r2SCAN+rVV10 gives Hg2Zn2(SO4)3 in C2/c (no spin) a theoretical least direct gap of 3.00 eV.